DFT results

Crystal; Symmetry; Case; Functional; Remark; Result
GaNi; Pm-3m; cleavage along the (100) plane, complementary Ga- and Ni-terminated surfaces, initial interplanar distance 1.44 Å at the cleavage plane; r2SCAN; r2SCAN probably overstates the clean faces' magnetism; "largest magnetic moment on any atom after rigid separation by 2.6 Å 0.38 μ_B; largest magnetic moment on any atom after rigid separation by 3.6 Å 0.42 μ_B; largest site magnetic moment with the two halves moved rigidly far apart 0.42 μ_B"
BP; F-43m; cleavage on the (111) plane, cut between atomic planes 1.96 Å apart, with B outermost on one side and P on the other; r2SCAN; -; "largest magnetic moment on any atom after rigid separation by 1.4 Å 0.15 μ_B; largest magnetic moment on any atom after rigid separation by 1.9 Å 0.25 μ_B; largest magnetic moment on any atom after rigid separation by 2.6 Å 0.30 μ_B; largest magnetic moment on any atom after rigid separation by 3.6 Å 0.32 μ_B"
C; Fd-3m; cleavage through a sheet of interstitial Li in the (111) plane, 4.56 Li per nm² or 1 per 4 primitive cells of the plane, neutral cell, cut between atomic planes 1.54 Å apart; r2SCAN; -; largest site magnetic moment with the two halves moved rigidly far apart 0.55 μ_B
NbP; I4_1md; freestanding 1.84 nm thick membrane with (100) surface orientation, made, number of atomic layers N = 11; r2SCAN; "magnetic here, unlike the bulk, perhaps spuriously; functionals differ widely on its moments"; "highest atom-resolved magnetic moment 0.52 μ_B; lowest signed atom-resolved magnetic moment (positive along the largest moment) -0.09 μ_B; sum of local magnetic moments per 44-atom cell 0.94 μ_B"